Calculated properties

Compound & Symmetry & System & Method & Remark & Separation of the niobium–nitrogen neighbours most extended by the load when biaxially strained by 0% [angstrom] & Separation of the niobium–nitrogen neighbours most extended by the load when biaxially strained by 0.8% [angstrom] & Separation of the niobium–nitrogen neighbours most extended by the load when biaxially strained by 2% [angstrom] & Separation of the niobium–nitrogen neighbours most extended by the load when biaxially strained by 4% [angstrom] & Separation of the niobium–nitrogen neighbours most extended by the load when biaxially strained by 6% [angstrom] & Separation of the niobium–nitrogen neighbours most extended by the load when biaxially strained by 7% [angstrom] \\
\hline
NbN & Fm-3m & biaxial tension, εxx = εyy, σzz = 0, z ⊥ (110) & r²SCAN & in r2SCAN the structure is unstable, or nearly so, even before it's strained & 2.206 & 2.223 & 2.250 & 2.294 & 2.338 & 2.360 \\